Relaxed structures from a DFT study of these cases:
- Cu (Fm-3m)
- pseudomorphic Cu on bare cubic TaN(100)

They can include metastable forms and reference structures, such as a clean host or a free molecule. Learned potentials proposed many of the starting structures, and made any amorphous part.

Whole layers (CuN3Ta3), relaxed in r2SCAN+rVV10 with the first 2 atoms held:
7
Lattice="3.1022 0 0 0 3.1022 0 0 0 26.5" pbc="T T F"
Ta 0 0 2
N 1.551 1.551 2
Ta 1.155 1.155 4.126
N 2.693 2.693 4.444
N 1.172 1.172 6.318
Ta 2.755 2.755 6.698
Cu 1.217 1.217 8.425

Whole layers (CuN3Ta3), relaxed in r2SCAN+rVV10 with the first 2 atoms held:
7
Lattice="3.1022 0 0 0 3.1022 0 0 0 26.5" pbc="T T F"
Ta 0 0 2
N 1.551 1.551 2
Ta 1.485 1.531 4.132
N 3.025 3.078 4.269
N 1.469 1.526 6.262
Ta 3.028 3.079 6.796
Cu 1.478 1.528 8.48

Whole layers (CuN3Ta3), relaxed in r2SCAN+rVV10 with the first 2 atoms held:
7
Lattice="3.1022 0 0 0 3.1022 0 0 0 26.5" pbc="T T F"
Ta 0 0 2
N 1.551 1.551 2
Ta 1.563 1.453 4.132
N 0.014 2.989 4.272
N 1.566 1.43 6.262
Ta 0.014 2.992 6.794
Cu 1.563 1.439 8.478

Whole layers (CuN3Ta3, net moment 0.1 μB), relaxed in r2SCAN+rVV10 with the first 2 atoms held:
7
Lattice="3.1022 0 0 0 3.1022 0 0 0 26.5" pbc="T T F"
Ta 0 0 2
N 1.551 1.551 2
Ta 1.551 1.551 4.132
N 3.102 3.102 4.268
N 1.55 1.55 6.263
Ta 3.101 3.101 6.797
Cu 1.55 1.55 8.48

Whole layers (CuN3Ta3), relaxed in r2SCAN+rVV10 with the first 2 atoms held:
7
Lattice="3.1022 0 0 0 3.1022 0 0 0 26.5" pbc="T T F"
Ta 0 0 2
N 1.551 1.551 2
Ta 1.947 1.947 4.127
N 0.409 0.409 4.446
N 1.93 1.93 6.319
Ta 0.347 0.347 6.7
Cu 1.882 1.882 8.428

Whole layers (CuN3Ta3), relaxed in PBEsol with the first 2 atoms held:
7
Lattice="3.1022 0 0 0 3.1022 0 0 0 26.5" pbc="T T F"
Ta 0 0 2
N 1.551 1.551 2
Ta 1.552 1.552 4.132
N 0.001 0 4.182
N 1.553 1.551 6.314
Ta 0.001 3.102 6.488
Cu 1.549 1.549 8.291

Whole layers (CuN3Ta3), relaxed in rev-vdW-DF2 with the first 2 atoms held:
7
Lattice="3.1022 0 0 0 3.1022 0 0 0 26.5" pbc="T T F"
Ta 0 0 2
N 1.551 1.551 2
Ta 1.543 1.55 4.147
N 3.093 3.101 4.275
N 1.54 1.549 6.292
Ta 3.092 3.1 6.803
Cu 1.542 1.55 8.535

Whole layers (CuN3Ta3), relaxed in RPBE with the first 2 atoms held:
7
Lattice="3.1022 0 0 0 3.1022 0 0 0 26.5" pbc="T T F"
Ta 0 0 2
N 1.551 1.551 2
Ta 1.549 1.552 4.17
N 3.099 0.001 4.282
N 1.547 1.551 6.347
Ta 3.098 3.102 6.934
Cu 1.549 1.553 8.704

Whole layers (CuN3Ta3), relaxed in RPBE with the first 2 atoms held:
7
Lattice="3.1022 0 0 0 3.1022 0 0 0 26.5" pbc="T T F"
Ta 0 0 2
N 1.551 1.551 2
Ta 1.952 1.962 4.342
N 0.433 0.443 4.832
N 1.979 1.989 6.542
Ta 0.391 0.401 7.032
Cu 1.901 1.912 8.894

Whole layers (Cu2N3Ta3), relaxed in r2SCAN+rVV10 with the first 2 atoms held:
8
Lattice="3.1022 0 0 0 3.1022 0 0 0 26.5" pbc="T T F"
Ta 0 0 2
N 1.551 1.551 2
Ta 1.967 1.967 4.213
N 0.425 0.425 4.702
N 1.962 1.962 6.479
Ta 0.403 0.403 6.839
Cu 1.96 1.96 8.576
Cu 0.409 0.409 9.535

Whole layers (Cu2N3Ta3), relaxed in r2SCAN+rVV10 with the first 2 atoms held:
8
Lattice="3.1022 0 0 0 3.1022 0 0 0 26.5" pbc="T T F"
Ta 0 0 2
N 1.551 1.551 2
Ta 1.968 1.136 4.214
N 0.426 2.679 4.704
N 1.964 1.142 6.481
Ta 0.404 2.701 6.841
Cu 1.961 1.143 8.579
Cu 0.411 2.693 9.538

Whole layers (Cu2N3Ta3), relaxed in PBEsol with the first 2 atoms held:
8
Lattice="3.1022 0 0 0 3.1022 0 0 0 26.5" pbc="T T F"
Ta 0 0 2
N 1.551 1.551 2
N 0 0 4.108
Ta 1.551 1.551 4.21
Ta 0 0 6.348
N 1.551 1.551 6.429
Cu 0 1.551 8.64
Cu 1.551 0 9.497

Whole layers (Cu2N3Ta3), relaxed in PBEsol with the first 2 atoms held:
8
Lattice="3.1022 0 0 0 3.1022 0 0 0 26.5" pbc="T T F"
Ta 0 0 2
N 1.551 1.551 2
Ta 1.546 1.551 4.108
N 3.097 0 4.255
N 1.544 1.552 6.298
Ta 3.095 0 6.56
Cu 1.542 1.552 8.329
Cu 3.093 0 9.264

Whole layers (Cu2N3Ta3), relaxed in PBEsol with the first 2 atoms held:
8
Lattice="3.1022 0 0 0 3.1022 0 0 0 26.5" pbc="T T F"
Ta 0 0 2
N 1.551 1.551 2
Ta 1.927 1.927 4.196
N 0.383 0.382 4.679
N 1.912 1.911 6.459
Ta 0.35 0.35 6.8
Cu 1.91 1.91 8.539
Cu 0.359 0.359 9.504

Whole layers (Cu2N3Ta3), relaxed in rev-vdW-DF2 with the first 2 atoms held:
8
Lattice="3.1022 0 0 0 3.1022 0 0 0 26.5" pbc="T T F"
Ta 0 0 2
N 1.551 1.551 2
N 0 0 4.121
Ta 1.551 1.551 4.255
Ta 0 0 6.402
N 1.551 1.551 6.495
Cu 0 1.551 8.761
Cu 1.551 0 9.739

Whole layers (Cu2N3Ta3), relaxed in rev-vdW-DF2 with the first 2 atoms held:
8
Lattice="3.1022 0 0 0 3.1022 0 0 0 26.5" pbc="T T F"
Ta 0 0 2
N 1.551 1.551 2
Ta 1.542 1.551 4.127
N 3.092 0.001 4.334
N 1.544 1.55 6.342
Ta 3.096 3.101 6.693
Cu 1.544 1.55 8.457
Cu 3.095 3.101 9.432

Whole layers (Cu2N3Ta3), relaxed in rev-vdW-DF2 with the first 2 atoms held:
8
Lattice="3.1022 0 0 0 3.1022 0 0 0 26.5" pbc="T T F"
Ta 0 0 2
N 1.551 1.551 2
Ta 1.925 1.923 4.247
N 0.378 0.376 4.772
N 1.917 1.914 6.544
Ta 0.358 0.356 6.9
Cu 1.913 1.911 8.666
Cu 0.362 0.36 9.669

Whole layers (Cu2N3Ta3), relaxed in RPBE with the first 2 atoms held:
8
Lattice="3.1022 0 0 0 3.1022 0 0 0 26.5" pbc="T T F"
Ta 0 0 2
N 1.551 1.551 2
N 0 0 4.082
Ta 1.551 1.551 4.399
Ta 0 0 6.561
N 1.551 1.551 6.692
Cu 0 1.551 9.032
Cu 1.551 0 10.151

Whole layers (Cu2N3Ta3), relaxed in RPBE with the first 2 atoms held:
8
Lattice="3.1022 0 0 0 3.1022 0 0 0 26.5" pbc="T T F"
Ta 0 0 2
N 1.551 1.551 2
N 0 3.102 4.041
Ta 1.552 1.55 4.68
N 1.554 1.554 6.891
Ta 0.003 0.003 6.997
Cu 1.554 1.552 8.997
Cu 0.003 0.001 10.081

Whole layers (Cu2N3Ta3), relaxed in RPBE with the first 2 atoms held:
8
Lattice="3.1022 0 0 0 3.1022 0 0 0 26.5" pbc="T T F"
Ta 0 0 2
N 1.551 1.551 2
Ta 1.889 1.89 4.291
N 0.336 0.337 4.864
N 1.881 1.882 6.651
Ta 0.325 0.326 7.009
Cu 1.878 1.879 8.806
Cu 0.327 0.328 9.876
